formula & system & theory & remark & result \\
\hline
gaseous MoO(acac) & name: (acetylacetonato)oxomolybdenum & PBE0-D3(BJ)//ωB97X-D3(BJ) & not checked against measurements; a ground state's spin is unsure & vertical ionization energy 6.54 eV; adiabatic ionization energy 6.46 eV; vertical electron affinity 0.80 eV; adiabatic electron affinity 0.98 eV \\
amorphous InGaZnO4 & In atom (bonded to 5 O at 2.02 to 2.29 Å), defect-free, quenched sample 2 & LAK on r2SCAN geometries & such values missed their lab check, which had only other elements; a learned potential made the glass & quadrupole coupling C_Q of ¹¹⁵In 173 MHz \\